First-principles data

| compound | space group | method | result |
|---|---|---|---|
| Rh2PtAl | No. 65 | DFT (r2SCAN) | nearest neighbours (Rh–Al) 2.68 Å; nearest neighbours (Rh–Pt) 2.68 Å |
| NaInP2O7 | No. 5 | DFT (r2SCAN) | distance to the next valence band 0.19 eV |
| Tl5YF8 | No. 82 | r2SCAN with spin–orbit coupling | valence spin splitting 0.00 meV; conduction spin splitting 27 meV |
| TlTmTe2 | No. 166 | r2SCAN+rVV10 | distance to the next valence band 0.91 eV |